Relaxed structures from a DFT study of a Si vacancy near the interface of HfO2/SiO2 on Si0.75Ge0.25(001) strained to Si

They can include metastable forms and reference structures, such as a clean host or a free molecule. Learned potentials proposed many of the starting structures, and made any amorphous part.

A periodic cell (Ge22H4Hf33O130Si99, charge +2), relaxed in r2SCAN:
288
Lattice="10.8885 0 0 0 10.8885 0 1.0626 -0.3853 38.1647" pbc="T T T"
O 2.947 2.747 0.137
Si 4.115 3.89 0.205
O 8.349 8.148 0.171
Si 9.524 9.27 0.19
Si 1.652 1.797 0.349
Si 1.991 6.998 0.308
Si 4.091 9.348 0.256
Si 7.253 6.979 0.386
Si 7.664 1.834 0.471
Si 9.359 3.614 0.584
Ge 2.798 0.022 1.526
Si 0.27 8.129 1.506
Si 8.595 0.065 1.643
Si 5.794 2.831 1.558
Ge 5.634 8.191 1.617
Ge 8.344 5.392 1.748
Si 3.118 5.475 1.68
Ge 0.275 2.774 1.978
Ge 4.476 1.244 2.768
Si 9.854 6.77 2.948
Ge 7.047 9.641 2.925
Si 1.525 9.506 2.989
Si 6.949 4.105 3.15
Si 4.367 6.838 3.085
Si 9.812 1.296 3.211
Ge 1.917 4.156 3.326
Si 5.64 0.024 4.436
Si 8.362 2.713 4.438
Ge 8.387 8.128 4.358
Si 2.913 8.185 4.367
Si 5.572 5.421 4.49
Si 0.242 5.482 4.469
Si 0.27 10.823 4.498
Si 3.925 4.044 5.485
Si 6.958 1.404 5.761
Si 9.732 4.093 5.792
Si 6.984 6.784 5.806
Si 1.523 6.899 5.774
Si 4.274 9.522 5.77
Si 9.688 9.529 5.782
Si 1.533 1.292 5.908
Ge 5.41 2.738 6.986
Ge 2.841 5.451 7.105
Si 2.99 0.024 7.181
Ge 8.308 0.014 7.156
Si 11.069 2.716 7.188
Si 8.365 5.459 7.16
Si 5.633 8.168 7.162
Ge 11.008 8.165 7.184
Ge 6.86 4.125 8.449
Si 1.501 4.111 8.55
Si 4.263 6.795 8.503
Ge 1.501 9.592 8.529
Si 4.256 1.394 8.581
Si 9.665 1.372 8.552
Si 9.661 6.798 8.598
Si 6.959 9.53 8.561
Si 5.647 0.035 9.928
Si 10.986 0.015 9.93
Ge 8.239 2.706 9.911
Si 2.897 2.799 9.907
Si 11.039 5.448 9.944
Si 5.566 5.468 9.935
Ge 2.915 8.162 9.933
Si 8.31 8.184 9.948
Si 1.503 1.405 11.139
Si 9.612 4.119 11.252
Si 1.498 6.816 11.313
Si 6.926 6.827 11.28
Si 4.316 9.558 11.264
Si 6.936 1.345 11.404
Si 4.255 4.116 11.361
Si 9.639 9.545 11.357
Ge 2.902 0.101 12.514
Ge 10.973 2.661 12.539
Si 2.92 5.543 12.701
Ge 8.275 5.473 12.705
Si 11.042 8.181 12.687
Si 8.279 -0.023 12.799
Si 5.602 2.733 12.773
Ge 5.623 8.184 12.751
Ge 1.49 4.085 13.862
Si 1.591 9.592 13.877
Si 4.226 1.33 14.08
Si 9.706 1.314 14.066
Si 9.689 6.85 14.077
Si 6.927 4.098 14.172
Si 4.173 6.914 14.189
Ge 6.974 9.523 14.346
Si 2.575 2.516 15.232
Si 10.865 5.215 15.247
Si 0.486 0.173 15.312
Si 8.655 2.958 15.345
Si 3.199 8.775 15.37
Si 5.002 10.426 15.413
Si 5.78 5.755 15.468
Si 8.208 7.833 15.645
O 1.499 1.388 15.714
O 9.765 4.097 15.78
O 7.011 6.753 15.854
H 0.758 5.824 16.34
O 3 3.328 16.558
O 8.135 2.174 16.669
O 11.14 10.24 16.704
H 5.26 -0.028 16.813
O 2.416 8.649 16.823
O 5.06 5.428 16.881
O 8.851 8.067 17.126
Si 1.223 9.364 17.702
O 6.442 3.565 17.995
Si 2.546 3.38 18.124
O 9.988 5.902 18.144
Si 7.815 2.717 18.175
O 1.025 3.98 18.219
Si 5.28 4.652 18.288
Si 9.738 7.486 18.381
O 11.169 8.242 18.373
O 9.19 3.464 18.634
O 2.638 1.888 18.705
O 3.791 4.206 18.782
Si 10.462 4.489 18.82
O 1.916 10.269 18.836
O 7.383 1.517 19.134
O 5.924 5.566 19.451
Si 2.035 0.764 19.691
O 8.961 7.732 19.798
O 11.428 1.29 20.053
O 6.639 10.073 20.142
Si 7.5 0.549 20.42
O 10.695 4.74 20.38
O 9.102 0.275 20.567
O 2.913 0.58 21.023
Si 6.373 5.191 20.973
Si 10.357 1.039 21.217
O 7.817 4.527 21.22
Si 9.174 7.995 21.398
Hf 5.978 8.807 21.489
O 5.27 4.157 21.595
O 6.375 6.666 21.666
O 10.359 8.95 21.722
O 7.061 1.21 21.816
O 3.239 5.755 21.825
Hf 9.693 4.465 22.006
O 4.13 8.229 22.038
O 10.003 2.422 22.058
O 9.299 6.582 22.243
O 7.842 8.584 22.226
O 2.843 3.138 22.325
O 1.533 7.693 22.311
Si 3.877 4.364 22.358
O 11 0.276 22.495
Si 2.997 7.182 22.533
O 5.363 10.287 22.744
Hf 3.139 1.032 22.947
O 11.277 4.812 23.305
Hf 0.675 9.23 23.28
O 2.563 9.958 23.444
Hf 7.564 6.644 23.506
Hf 6.563 0.848 23.708
O 4.887 1.958 23.752
O 1.574 1.807 23.884
O 3.826 4.599 24.014
O 6.456 5.01 23.985
Hf 10.419 1.535 24.123
O 8.845 4.862 24.108
O 8.393 1.982 24.173
O 3.33 7.208 24.208
O 5.862 7.618 24.201
Hf 1.831 3.824 24.332
Hf 4.416 9.196 24.296
O 11.447 7.826 24.82
Hf 10.417 6.029 24.896
O 10.629 10.601 24.901
O 8.718 7.45 24.955
Hf 5.024 5.922 25.15
O 6.207 10.143 25.057
O 3.702 0.329 25.222
Hf 7.488 3.605 25.18
O 10.988 3.069 25.42
O 1.366 5.476 25.626
O 6.566 1.669 25.714
Hf 4.527 2.197 25.885
O 2.7 3.008 26.06
O 5.572 4.009 26.099
Hf 2.139 7.313 26.169
O 3.702 8.766 26.195
O 6.688 6.268 26.491
O 3.744 6.021 26.674
O 8.595 9.764 26.687
O 9.778 5.988 26.773
Hf 6.812 -0.254 26.92
Hf 8.288 7.581 26.95
O 1.447 0.773 27.027
O 1.269 9.116 27.033
Hf 10.513 10.417 26.952
O 7.982 3.75 27.074
Hf 3.012 10.47 27.07
O 9.918 1.449 27.199
Hf 0.929 2.714 27.314
O 4.675 0.89 27.522
O 6.491 8.81 27.73
Hf 6.498 4.912 28.061
O 1.919 6.889 28.232
O 9.966 7.937 28.186
O 7.255 1.122 28.358
O 10.38 3.905 28.371
Hf 8.864 2.489 28.536
O 2.233 3.785 28.487
O 4.893 3.661 28.633
Hf 3.367 5.472 28.652
O 8.017 6.162 28.719
Hf 9.95 5.852 28.908
O 5.212 6.388 29.016
O 2.77 9.699 29.029
O 10.615 10.327 29.045
Hf 0.829 8.508 29.135
Hf 5.586 1.866 29.364
O 0.925 1.861 29.534
O 7.289 3.46 29.572
Hf 5.765 8.326 29.56
O 5.388 10.466 29.828
O 3.723 1.49 30.085
O 11.056 6.942 30.29
O 9.266 1.868 30.441
Hf 2.362 2.965 30.362
O 2.896 5.118 30.549
O 7.384 8.214 30.544
Hf 10.897 0.486 30.748
Hf 3.583 10.343 30.689
O 9.54 4.651 30.915
O 0.948 9.359 31.05
O 4.405 8.461 31.078
O 5.863 2.47 31.412
Hf 7.93 3.23 31.547
O 1.945 0.846 31.804
O 1.069 3.684 31.828
Si 10.588 4.5 32.122
Si 7.716 8.415 32.11
O 3.522 3.383 32.236
O 7.08 4.918 32.238
Hf 11.17 7.863 32.284
O 2.401 7.21 32.447
O 9.178 7.86 32.391
O 9.891 0.085 32.453
O 7.46 9.959 32.502
Hf 2.524 5.181 32.61
Si 4.84 2.587 32.676
O 7.829 1.72 32.832
O 11.242 5.813 32.789
O 6.511 7.59 32.93
O 3.222 9.831 32.903
Si 8.421 0.25 33.092
O 4.26 1.124 33.101
O 4.737 5.937 33.12
Hf 4.066 7.948 33.127
Si 2.753 0.468 33.181
O 9.785 3.591 33.245
Si 6.387 5.936 33.244
O 5.46 3.306 34.015
O 11.238 8.706 34.1
O 1.95 0.777 34.524
O 2.436 5.167 34.592
O 8.292 0.07 34.729
O 7.217 5.831 34.659
Si 10.011 3.449 34.886
O 3.445 7.579 35.017
O 11.529 2.897 35.264
O 9.288 7.472 35.432
O 8.825 2.529 35.462
Si 5.143 2.799 35.532
O 9.678 4.918 35.465
Si 10.796 8.125 35.517
Si 1.977 1.981 35.61
O 3.518 2.54 35.55
Si 8.518 6.058 35.603
Si 2.458 6.418 35.601
Si 7.849 1.256 35.718
O 6.235 1.583 35.731
O 11.853 6.974 35.94
O 5.471 3.82 36.782
O 10.846 9.213 36.779
O 1.858 1.344 37.118
O 2.855 5.81 37.086
O 7.893 5.982 37.117
O 8.213 0.797 37.234
H 5.73 9.574 37.199
H 10.986 3.701 37.467
O 4.039 7.846 38.035

A periodic cell (Ge22H4Hf33O130Si99, charge +2), relaxed in r2SCAN:
288
Lattice="10.8885 0 0 0 10.8885 0 1.0626 -0.3853 38.1647" pbc="T T T"
O 2.884 8.598 0.068
O 2.715 2.798 0.189
O 8.309 8.15 0.169
Si 9.501 9.261 0.176
Si 4.049 3.708 0.339
Si 2.079 7.185 0.318
Si 1.475 1.774 0.384
Si 7.157 7.034 0.367
Si 7.442 1.751 0.514
Si 9.006 3.584 0.459
Si 4.022 9.668 0.569
Si 0.229 8.116 1.507
Si 8.573 0.048 1.607
Si 3.121 5.533 1.618
Ge 8.188 5.392 1.731
Ge 5.578 8.253 1.665
Ge 10.817 2.835 1.771
Si 5.64 2.463 1.893
Ge 2.701 0.319 1.963
Ge 1.521 4.254 2.897
Si 9.761 6.76 2.912
Ge 7.058 9.661 2.938
Si 1.415 9.509 3.037
Si 4.336 6.829 3.117
Si 9.735 1.314 3.192
Si 6.867 4.036 3.15
Si 5.642 0.305 4.112
Ge 2.797 2.47 4.06
Ge 8.363 8.13 4.346
Si 0.189 5.52 4.419
Si 2.896 8.231 4.372
Si 8.348 2.747 4.46
Si 5.595 5.428 4.512
Si 0.149 10.811 4.52
Si 4.181 3.927 5.593
Si 4.301 9.701 5.596
Si 6.964 1.379 5.717
Si 1.563 6.854 5.733
Si 1.518 1.341 5.764
Si 9.734 4.125 5.773
Si 6.985 6.808 5.799
Si 9.667 9.47 5.795
Ge 8.294 -0.022 7.135
Si 2.951 0.058 7.108
Ge 5.566 2.7 7.102
Si 11.074 2.74 7.143
Ge 2.883 5.378 7.06
Si 5.609 8.258 7.065
Si 8.378 5.48 7.161
Ge 11.05 8.129 7.173
Si 4.287 6.801 8.419
Si 9.7 1.361 8.477
Si 1.522 4.088 8.527
Ge 6.954 4.113 8.491
Si 6.948 9.52 8.543
Ge 1.564 9.569 8.491
Si 4.259 1.364 8.556
Si 9.693 6.792 8.59
Si 5.643 0.018 9.923
Si 11.012 -0.001 9.883
Ge 8.316 2.684 9.93
Si 2.924 2.784 9.891
Si 11.069 5.434 9.934
Si 5.595 5.483 9.9
Ge 2.937 8.14 9.902
Si 8.323 8.179 9.928
Si 1.524 1.383 11.106
Si 4.283 4.118 11.326
Si 9.667 4.098 11.253
Si 1.537 6.796 11.296
Si 6.951 6.819 11.261
Si 4.338 9.524 11.252
Si 9.667 9.54 11.321
Si 6.964 1.327 11.376
Ge 2.915 0.075 12.506
Ge 11.027 2.643 12.553
Si 5.63 2.731 12.745
Si 2.948 5.529 12.69
Ge 8.294 5.453 12.698
Si 11.064 8.169 12.658
Si 8.307 -0.037 12.784
Ge 5.654 8.174 12.754
Ge 1.533 4.071 13.867
Si 1.606 9.57 13.866
Si 4.254 1.319 14.046
Si 9.735 1.298 14.052
Si 9.716 6.834 14.053
Si 6.948 4.082 14.16
Si 4.2 6.9 14.18
Ge 7.008 9.512 14.338
Si 2.609 2.499 15.237
Si 10.894 5.204 15.24
Si 0.512 0.155 15.313
Si 8.681 2.943 15.339
Si 3.223 8.764 15.362
Si 5.03 10.423 15.395
Si 5.805 5.744 15.469
Si 8.242 7.815 15.64
O 1.531 1.367 15.702
O 9.789 4.087 15.762
O 7.043 6.737 15.843
H 0.776 5.818 16.337
O 3.041 3.293 16.569
O 8.162 2.162 16.662
O 11.169 10.227 16.705
H 5.282 -0.024 16.795
O 2.446 8.642 16.817
O 5.091 5.417 16.882
O 8.889 8.045 17.118
Si 1.255 9.352 17.705
O 6.468 3.549 17.987
Si 2.578 3.363 18.133
O 10.025 5.886 18.142
Si 7.842 2.704 18.172
O 1.055 3.963 18.214
Si 5.31 4.639 18.29
Si 9.773 7.469 18.382
O 11.203 8.227 18.37
O 9.219 3.452 18.624
O 2.67 1.876 18.724
O 3.82 4.199 18.782
Si 10.493 4.472 18.822
O 1.952 10.259 18.833
O 7.412 1.502 19.127
O 5.959 5.551 19.45
Si 2.063 0.747 19.702
O 8.991 7.718 19.793
O 0.563 1.268 20.052
O 6.662 10.062 20.139
Si 7.523 0.538 20.419
O 10.723 4.721 20.38
O 9.125 0.264 20.566
O 2.936 0.559 21.034
Si 6.401 5.179 20.976
Si 10.38 1.026 21.219
O 7.844 4.514 21.22
Si 9.201 7.984 21.394
Hf 6.003 8.799 21.491
O 5.295 4.147 21.595
O 6.402 6.656 21.664
O 10.389 8.938 21.712
O 7.082 1.203 21.81
O 3.264 5.743 21.826
Hf 9.72 4.454 22.011
O 4.154 8.217 22.034
O 10.029 2.412 22.056
O 9.323 6.572 22.238
O 7.87 8.575 22.221
O 2.869 3.126 22.327
O 1.558 7.681 22.309
Si 3.902 4.352 22.361
O 11.02 0.264 22.498
Si 3.023 7.171 22.533
O 5.387 10.279 22.741
Hf 3.163 1.022 22.959
O 11.303 4.804 23.306
Hf 0.698 9.218 23.279
O 2.584 9.944 23.446
Hf 7.589 6.636 23.506
Hf 6.587 0.844 23.706
O 4.914 1.955 23.751
O 1.595 1.799 23.887
O 3.85 4.589 24.017
O 6.481 5.004 23.984
Hf 10.441 1.527 24.127
O 8.87 4.855 24.107
O 8.416 1.977 24.169
O 3.356 7.198 24.207
O 5.887 7.612 24.198
Hf 1.854 3.815 24.338
Hf 4.441 9.187 24.294
O 11.471 7.814 24.817
Hf 10.441 6.019 24.901
O 10.646 10.59 24.898
O 8.743 7.442 24.953
O 6.228 10.141 25.053
O 3.722 0.329 25.21
Hf 7.512 3.599 25.183
Hf 5.048 5.915 25.152
O 11.01 3.063 25.422
O 1.391 5.468 25.63
O 6.592 1.664 25.712
Hf 4.551 2.195 25.888
O 2.723 3 26.064
O 5.596 4.003 26.097
Hf 2.165 7.306 26.173
O 3.723 8.763 26.191
O 6.712 6.259 26.489
O 3.769 6.014 26.678
O 8.614 9.758 26.687
O 9.799 5.98 26.775
Hf 6.831 -0.253 26.918
Hf 8.31 7.575 26.948
O 1.462 0.769 27.015
O 1.286 9.107 27.026
Hf 10.531 10.412 26.951
O 8.003 3.743 27.077
Hf 3.027 10.468 27.059
O 9.933 1.444 27.197
Hf 0.949 2.708 27.324
O 4.694 0.884 27.516
O 6.505 8.803 27.71
Hf 6.519 4.905 28.061
O 1.948 6.889 28.235
O 9.984 7.927 28.188
O 7.273 1.12 28.356
O 10.397 3.9 28.375
Hf 8.884 2.48 28.542
O 2.253 3.78 28.493
O 4.917 3.658 28.63
Hf 3.388 5.464 28.664
O 8.034 6.155 28.721
Hf 9.966 5.842 28.914
O 5.236 6.38 29.015
O 2.777 9.711 29.014
O 10.632 10.321 29.037
Hf 0.846 8.501 29.132
Hf 5.612 1.869 29.377
O 0.938 1.859 29.523
Hf 5.788 8.321 29.539
O 7.306 3.446 29.581
O 5.416 10.473 29.816
O 3.745 1.501 30.078
O 11.078 6.928 30.287
O 9.283 1.855 30.444
Hf 2.371 2.962 30.376
O 7.411 8.216 30.516
O 2.911 5.105 30.558
Hf 10.914 0.477 30.743
Hf 3.606 10.354 30.663
O 9.555 4.639 30.93
O 4.409 8.456 31.027
O 0.954 9.351 31.043
O 5.875 2.473 31.438
Hf 7.948 3.211 31.562
O 1.961 0.859 31.778
O 1.08 3.672 31.848
Si 10.598 4.485 32.143
Si 7.735 8.4 32.086
O 7.082 4.895 32.241
O 3.533 3.384 32.252
Hf 11.185 7.849 32.278
O 9.912 0.064 32.445
O 2.412 7.201 32.419
O 9.191 7.836 32.375
O 7.479 9.942 32.484
Hf 2.536 5.178 32.633
Si 4.853 2.597 32.709
O 7.847 1.691 32.838
O 11.253 5.799 32.811
O 3.244 9.84 32.84
O 6.515 7.576 32.887
Si 8.444 0.221 33.09
O 4.268 1.131 33.114
O 4.739 5.937 33.101
Hf 4.09 7.955 33.066
Si 2.766 0.468 33.156
Si 6.387 5.928 33.228
O 9.782 3.566 33.253
O 5.434 3.314 34.071
O 11.245 8.688 34.092
O 1.939 0.751 34.487
O 2.498 5.226 34.618
O 7.203 5.839 34.647
O 8.325 0.014 34.723
Si 9.984 3.399 34.9
O 3.459 7.687 34.953
O 11.518 2.863 35.265
O 9.309 7.434 35.418
O 8.807 2.46 35.47
O 9.63 4.872 35.469
Si 10.805 8.108 35.51
O 6.197 1.465 35.616
Si 1.956 1.921 35.609
O 3.497 2.495 35.581
Si 5.131 2.709 35.566
Si 8.502 6.043 35.597
Si 2.519 6.515 35.582
Si 7.814 1.185 35.703
O 1 6.984 35.945
O 10.824 9.197 36.765
O 5.527 3.574 36.921
O 1.819 1.221 37.082
O 3.055 6.048 37.06
O 7.845 6.009 37.098
O 8.044 0.74 37.245
H 10.641 3.613 37.335
H 5.636 9.987 37.549

A periodic cell (Ge22H4Hf33O130Si99), relaxed in r2SCAN:
288
Lattice="10.8885 0 0 0 10.8885 0 1.0626 -0.3853 38.1647" pbc="T T T"
O 2.936 2.724 0.086
O 8.347 8.14 0.133
Si 4.089 3.882 0.238
Si 9.52 9.265 0.219
Si 4.064 9.338 0.278
Si 1.632 1.791 0.374
Si 1.993 6.957 0.371
Si 7.249 6.981 0.409
Si 7.64 1.837 0.503
Si 9.352 3.598 0.608
Ge 2.78 0.016 1.54
Si 0.269 8.12 1.528
Si 5.769 2.831 1.582
Ge 5.628 8.202 1.619
Si 8.575 0.061 1.653
Ge 8.348 5.391 1.749
Si 3.08 5.408 1.76
Ge 0.278 2.791 2.002
Ge 4.401 1.302 2.826
Ge 7.042 9.633 2.948
Si 9.878 6.735 2.967
Si 1.495 9.521 3.014
Si 4.36 6.842 3.079
Si 9.807 1.286 3.207
Si 6.941 4.125 3.156
Ge 2.035 3.961 3.524
Si 5.617 0.032 4.44
Si 8.356 2.719 4.422
Ge 8.423 8.131 4.37
Si 2.906 8.195 4.364
Si 0.258 -0.04 4.537
Si 0.279 5.421 4.474
Si 5.633 5.507 4.498
Si 4.018 4.139 5.457
Si 1.628 1.503 5.614
Si 6.956 1.405 5.751
Si 9.724 4.089 5.799
Si 7.014 6.843 5.821
Si 1.525 6.888 5.767
Si 9.7 9.532 5.781
Si 4.235 9.555 5.78
Ge 5.408 2.751 6.957
Ge 8.311 0.022 7.144
Si 2.866 0.109 7.076
Si 0.206 2.686 7.114
Ge 2.871 5.469 7.103
Si 8.364 5.468 7.157
Si 5.617 8.203 7.16
Ge 11.012 8.161 7.183
Ge 6.864 4.116 8.432
Si 4.216 1.388 8.513
Si 9.7 1.389 8.51
Si 1.495 4.101 8.5
Si 4.269 6.814 8.512
Ge 1.527 9.603 8.502
Si 9.669 6.796 8.595
Si 6.959 9.549 8.554
Si 10.985 0.009 9.894
Si 5.622 0.055 9.89
Ge 8.256 2.709 9.879
Si 2.895 2.801 9.867
Si 11.05 5.44 9.923
Si 5.575 5.468 9.914
Ge 2.903 8.182 9.915
Si 8.308 8.19 9.933
Si 1.5 1.406 11.108
Si 9.619 4.116 11.235
Si 4.314 9.572 11.249
Si 4.252 4.117 11.332
Si 1.509 6.81 11.3
Si 6.929 6.829 11.265
Si 9.646 9.55 11.337
Si 6.936 1.353 11.366
Ge 2.9 0.111 12.486
Ge 10.982 2.664 12.51
Si 5.602 2.738 12.743
Si 2.922 5.538 12.683
Ge 8.279 5.478 12.675
Ge 5.623 8.197 12.722
Si 11.044 8.182 12.663
Si 8.277 -0.016 12.772
Ge 1.497 4.074 13.855
Si 1.592 9.598 13.859
Si 9.71 1.321 14.046
Si 4.229 1.336 14.056
Si 6.93 4.102 14.147
Si 9.692 6.851 14.062
Si 4.183 6.912 14.172
Ge 6.982 9.525 14.326
Si 2.581 2.508 15.213
Si 10.864 5.212 15.216
Si 0.491 0.178 15.284
Si 8.657 2.968 15.312
Si 3.206 8.774 15.338
Si 5.792 5.76 15.438
Si 5.002 10.423 15.379
Si 8.207 7.838 15.617
O 1.509 1.382 15.727
O 9.762 4.103 15.788
O 7.015 6.757 15.873
H 0.746 5.817 16.323
O 3.013 3.307 16.561
O 8.132 2.194 16.656
O 11.138 10.252 16.696
H 5.243 -0.035 16.787
O 2.426 8.659 16.812
O 5.087 5.407 16.868
O 8.852 8.068 17.12
Si 1.228 9.372 17.669
Si 2.556 3.381 18.11
O 6.437 3.541 18.057
Si 7.826 2.713 18.159
O 1.032 3.976 18.229
O 9.997 5.91 18.167
Si 5.282 4.651 18.275
Si 9.746 7.5 18.36
O 11.176 8.256 18.371
O 9.193 3.467 18.648
O 2.648 1.903 18.737
O 3.791 4.218 18.782
Si 10.468 4.488 18.807
O 1.915 10.271 18.829
O 7.433 1.495 19.124
O 5.917 5.571 19.452
Si 2.032 0.759 19.68
O 8.977 7.744 19.798
O 11.424 1.281 20.059
O 6.642 10.073 20.153
Si 7.508 0.55 20.42
O 10.698 4.724 20.381
O 9.101 0.254 20.616
O 2.899 0.571 21.029
Si 6.367 5.186 20.964
Si 10.365 1.031 21.228
O 7.812 4.529 21.238
Si 9.178 7.99 21.393
Hf 5.981 8.797 21.481
O 5.268 4.154 21.602
O 6.366 6.657 21.673
O 7.049 1.219 21.81
O 3.236 5.754 21.836
O 10.351 8.947 21.758
Hf 9.697 4.461 21.995
O 10.009 2.415 22.074
O 4.132 8.227 22.058
O 9.302 6.577 22.244
O 7.838 8.569 22.225
O 2.838 3.138 22.333
O 1.534 7.692 22.327
Si 3.875 4.362 22.361
O 11.022 0.276 22.508
Si 2.998 7.18 22.545
O 5.375 10.274 22.747
Hf 3.13 1.028 22.94
O 11.275 4.806 23.314
Hf 0.677 9.23 23.296
Hf 7.564 6.631 23.501
O 2.569 9.955 23.457
Hf 6.563 0.846 23.701
O 4.882 1.947 23.752
O 1.579 1.806 23.899
O 3.827 4.594 24.02
O 6.455 5.002 23.993
Hf 10.422 1.535 24.131
O 8.844 4.859 24.12
O 8.395 1.975 24.179
O 3.331 7.202 24.22
O 5.864 7.608 24.213
Hf 1.831 3.822 24.341
Hf 4.424 9.191 24.3
O 11.447 7.825 24.835
Hf 10.416 6.027 24.901
O 10.629 10.599 24.911
O 8.713 7.444 24.957
O 6.212 10.141 25.061
O 3.707 0.322 25.237
Hf 7.488 3.601 25.186
Hf 5.026 5.916 25.159
O 10.99 3.063 25.432
O 1.366 5.474 25.633
O 6.565 1.667 25.713
Hf 4.526 2.188 25.889
O 2.703 3.005 26.069
O 5.573 4.003 26.107
Hf 2.143 7.309 26.182
O 3.705 8.761 26.203
O 6.688 6.266 26.5
O 3.745 6.015 26.683
O 8.597 9.762 26.695
O 9.779 5.99 26.779
Hf 6.813 -0.252 26.925
O 1.452 0.768 27.033
Hf 8.29 7.578 26.956
O 1.274 9.113 27.045
Hf 10.516 10.412 26.966
O 7.985 3.749 27.078
Hf 3.016 10.463 27.084
O 9.921 1.444 27.211
Hf 0.934 2.708 27.33
O 4.681 0.887 27.529
O 6.486 8.816 27.738
Hf 6.501 4.91 28.07
O 1.929 6.891 28.243
O 9.968 7.939 28.192
O 7.258 1.125 28.362
O 10.384 3.906 28.372
Hf 8.869 2.489 28.549
O 2.237 3.785 28.495
O 4.898 3.666 28.643
Hf 3.373 5.469 28.67
O 8.019 6.164 28.723
Hf 9.953 5.851 28.923
O 5.217 6.389 29.024
O 2.775 9.703 29.046
O 10.618 10.327 29.054
Hf 0.831 8.506 29.152
Hf 5.59 1.868 29.381
O 0.928 1.861 29.534
O 7.296 3.463 29.578
Hf 5.762 8.329 29.574
O 5.399 10.479 29.844
O 3.722 1.495 30.081
O 11.063 6.936 30.291
O 9.276 1.873 30.445
Hf 2.361 2.968 30.377
O 7.383 8.209 30.549
O 2.898 5.114 30.558
Hf 3.593 10.349 30.709
Hf 10.901 0.486 30.763
O 9.545 4.661 30.907
O 4.407 8.467 31.085
O 0.937 9.357 31.062
O 5.856 2.488 31.416
Hf 7.931 3.238 31.566
O 1.945 0.845 31.802
O 1.062 3.681 31.832
Si 10.584 4.502 32.125
Si 7.717 8.408 32.118
O 3.514 3.378 32.244
O 7.076 4.925 32.236
Hf 11.174 7.865 32.318
O 9.181 7.851 32.382
O 9.887 0.091 32.459
O 2.403 7.207 32.455
O 7.467 9.953 32.501
Hf 2.522 5.177 32.641
Si 4.838 2.59 32.693
O 7.816 1.708 32.809
O 11.242 5.811 32.793
O 6.51 7.588 32.935
O 3.213 9.827 32.903
Si 8.415 0.248 33.105
O 4.261 1.111 33.072
O 4.736 5.937 33.122
Si 2.749 0.467 33.189
O 9.762 3.594 33.229
Hf 4.06 7.944 33.16
Si 6.387 5.934 33.259
O 5.453 3.306 34.024
O 11.227 8.71 34.112
O 1.941 0.773 34.521
O 2.447 5.174 34.603
O 8.274 0.076 34.731
O 7.216 5.83 34.662
Si 9.996 3.445 34.887
O 3.443 7.57 35.025
O 11.517 2.889 35.228
O 8.795 2.531 35.424
O 9.673 4.92 35.445
O 9.284 7.47 35.413
O 3.5 2.542 35.511
Si 10.788 8.128 35.543
Si 1.964 1.976 35.623
Si 5.127 2.803 35.558
Si 8.514 6.059 35.624
Si 2.458 6.41 35.645
Si 7.829 1.258 35.739
O 6.215 1.577 35.716
O 11.844 6.962 35.917
O 5.453 3.821 36.792
O 10.854 9.206 36.79
O 1.846 1.341 37.112
O 2.842 5.8 37.112
O 7.891 5.981 37.123
O 8.204 0.813 37.238
H 5.667 9.55 37.192
H 10.941 3.655 37.462
O 4.048 7.792 38.061
